DFT results

chalcopyrite magnesium germanium arsenide, gallium substituting for germanium, 1 of 8 replaced | HSE06 | calculated max. energy gap near E_F 1.502 eV | calculated energy gap between occupied and unoccupied states 0.000 eV
Sn3TeSeS4, nanosheet | PBEsol | highest phonon frequency at q = 0 for the cell used in the calculation 325.9 1/cm | ΔE_mix vs. isostructural 2D Sn3Se2S4 and 2D Sn3Te2S4 3.565 meV/atom
zirconium trisulfide (P21/m), nanosheet, 2 layers thick | r2SCAN+D3(BJ)-ATM | electron affinity (EA) 4.8 eV
Ta5S8, nanosheet | r²SCAN | lattice parameter along the a axis 3.270 Å | b lattice parameter 5.773 Å | distance between the outermost atomic planes 9.560 Å
PdNiP (P4/nmm), (100) surface, 3.6 Å thin film | r²SCAN | E_vac − E_F 4.8 eV
AuAg (P-3m1) | PBEsol | heat of formation 0.0 eV per atom [experiment: Ag0.5Au0.5 (alloy, Fm-3m): formation enthalpy = -0.95 kcal/mol (solid solution)]
Cu3O (P-31m) | HSE06 | heat of formation -0.2 eV per atom
La8Ge5Te (I-4), neutral lanthanum vacancy defect (9-fold site), 28-site supercell | PBEsol | DOS near E_F (about ±0.4 eV) 0.630 states/eV per atom
samarium oxyfluoride (Pnma) | GAM | net magnetization 1.7 Bohr magnetons per atom
RbK3Cu2As2 (Pm) | RS-DDH | calculated max. energy gap near E_F 2.089 eV | calculated energy gap between occupied and unoccupied states 2.089 eV
Zr6AlGaSe2 (Amm2) | r²SCAN | density 6.241 g/cc | nearest-neighbor distance averaged over all atoms 2.656 Å | lattice parameter along the a axis 9.518 Å | b lattice parameter 3.504 Å | unit cell dimension c 12.79 Å | avg. distance from Al to its 10 NNs 3.044 Å
L12 Fe3Ga (Pm-3m), Zn substituting for Ga, 1 in 8 | PBEsol | DOS near E_F (about ±0.4 eV) 0.727 states/eV per atom | spin polarization near E_F -9.91 % | net magnetic moment of the simulation cell (spin only) 54.65 μ_B | maximum spin magnetic moment on a single atom 2.347 μ_B
C49 titanium disilicide (Cmcm) | MS-PBEl | DOS near E_F (about ±0.4 eV) 0.271 states/eV per atom
tantalum phosphide (I41md), zirconium substituting for tantalum, 1 of 18 replaced | LDA (remark: doubtful: it includes the strain energy of another functional's geometry) | ΔE_sub -0.4 eV
Ta2Sn3SSe9 (P1), neutral selenium vacancy defect (site 5 of 9), 30-atom cell, μ_i = μ_i(pure element) | r²SCAN (remark: doubtful: it includes the strain energy of another functional's geometry) | formation energy 1.5 eV
SrAu2Cu (R-3m), (10-10) surface, 6.4 Å thin film | PBEsol (remark: doubtful) | DOS near E_F (about ±0.2 eV) 0.398 states/eV per atom
CaLa2Te3 (P-3m1), (10-10) surface, 15.5 Å thin film | PBEsol | E_vac − E_F 3.3 eV
Na2BaSrB2O6 (Cm) | PBEsol | avg. distance from Ba to its 17 NNs 2.990 Å | avg. distance from Sr to its 17 NNs 2.941 Å
MoSiGe (P3212) | optB86b-vdW | volume per atom 14 Å³/atom
Pt4Pd5Zn4 (I4/m) | r²SCAN | lattice parameter along the a axis 9.674 Å | unit cell dimension c 4.020 Å | density 13.89 g/cc | nearest-neighbor distance averaged over all atoms 2.598 Å | shortest nearest-neighbor distance 2.575 Å
In4Ga2P3Sb3 (C2), neutral gallium vacancy defect, 24-atom cell, μ_i = μ_i(pure element) | HSE06 (remark: doubtful: it includes the strain energy of another functional's geometry) | formation energy 2.9 eV
HfTiSe3Te (Pm), neutral selenium vacancy defect (site 2 of 3), 24-atom cell, μ_i = μ_i(pure element) | r2SCAN+D3(BJ) | formation energy 3.0 eV
Co2ZrSi2 (I4/mmm), strontium substituting for zirconium, 1 of 5 replaced | HSE12s | DOS near E_F (about ±0.4 eV) 0.271 states/eV per atom
Sc7CoCl12 (R-3), neutral cobalt antisite on the chlorine site (site 1 of 2), 40-site supercell | PBEsol | net magnetic moment of the simulation cell (spin only) 0.001 μ_B | maximum spin magnetic moment on a single atom 0.172 μ_B
MnRuFeGa (R3m), neutral Fe-on-Ga antisite, 32-atom cell | r²SCAN | DOS near E_F (about ±0.4 eV) 0.766 states/eV per atom | spin polarization near E_F -1.74 % | net magnetic moment of the simulation cell (spin only) 2.049 μ_B | maximum spin magnetic moment on a single atom 3.453 μ_B
AgTeF6 (Fm-3m), neutral fluorine vacancy defect, 32-atom cell, μ_i = μ_i(pure element) | r²SCAN | formation energy 1.8 eV
CsCu3S2 (P-3m1), selenium substituting for sulfur, 1 of 12 replaced | r²SCAN | lattice parameter along the a axis 5.313 Å | avg. dopant–NN distance (3 neighbors) 2.284 Å | relative change in volume per atom 0.673 %
Mg2LaSnGe, (100) film, about 9 Å thick, with In for the outermost Mg | HISS | E_vac − E_F 3.8 eV
La8Ge5Sb (I-4) | r²SCAN | DOS near E_F (about ±0.4 eV) 0.606 states/eV per atom
tetragonal scheelite bismuth vanadate (I41/a), ruthenium substituting for vanadium, 1 of 4 replaced | HSE06 (remark: doubtful: the moment doesn't fit the electron count, so bands are partly filled on this k-mesh) | calculated max. energy gap near E_F 0.912 eV | calculated energy gap between occupied and unoccupied states 0.000 eV | net magnetic moment of the simulation cell (spin only) 2 μ_B | maximum spin magnetic moment on a single atom 1.405 μ_B
Ta3TiV2C6 (P3m1), neutral titanium antisite on the tantalum site (site 1 of 3), 48-atom cell, μ_i = μ_i(pure element) | MS0 (remark: doubtful: it includes the strain energy of another functional's geometry) | formation energy -1.1 eV
Nb2Zr2B3 (C2/m) | PBEsol+DMFT | largest lasting magnetic moment of any d shell in the paramagnetic regime 0.045 μ_B | maximum short-time (τ = 0) d-shell moment 1.662 μ_B | quasiparticle mass renormalisation 1.034